Simulation summary

DFT (PBEsol) gives LuYAl2O6 [R32] a hole eff. mass (directional harmonic avg.) of 0.876 m0.